Calculated properties

Task: estimate the r2SCAN result for W4B3 (C2/m).
Answer: ΔE$_{f}$ -0.23 eV/atom

Task: estimate the GAM result for Fe$_{2}$Pd$_{3}$Pt$_{3}$ (No. 69) (remark: not the ground state).
Answer: ΔE$_{f}$ -0.18 eV/atom

Task: estimate the TM result for ScCuGa (No. 62) (remark: doubtful: it includes the strain energy of another functional's geometry).
Answer: ΔE$_{f}$ -0.54 eV/atom

Task: estimate the r²SCAN-L result for NaFeH3 (P63/mmc) (remark: doubtful: it includes the strain energy of another functional's geometry).
Answer: ΔE$_{f}$ -0.12 eV/atom

Q: What does PET-OMat-S (machine-learned potential) give for Co8PdPtNi4 (Pm)?
A: The ΔE$_{f}$ is 0.05 eV/atom.

Q: What does r2SCAN give for CdHg2S3 (Imm2)?
A: The ΔE$_{f}$ is -0.42 eV/atom.

Task: estimate the HSE06 result for CuSnSbSe3 (P21/m) (remark: doubtful: it includes the strain energy of another functional's geometry).
Answer: ΔE$_{f}$ -0.27 eV/atom

Task: estimate the MS0 result for Cd$_{2}$MgO$_{3}$ (No. 36) (remark: doubtful: it includes the strain energy of another functional's geometry).
Answer: ΔE$_{f}$ -1.65 eV/atom

Task: estimate the RPA@r²SCAN result for NbMo5Pt2 (P-4m2).
Answer: ΔE$_{f}$ -0.17 eV/atom

Q: What does rMS-RPBEl give for Mo4Pd5Pt3 (C2) (remark: doubtful: it includes the strain energy of another functional's geometry)?
A: The ΔE$_{f}$ is -0.26 eV/atom.

Task: estimate the r2SCAN result for In$_{7}$N$_{2}$PAs$_{4}$ (No. 44).
Answer: ΔE$_{f}$ -0.16 eV/atom

Task: estimate the r2SCAN result for Zr6Ni2LiCu3Al6 (P-6).
Answer: ΔE$_{f}$ -0.50 eV/atom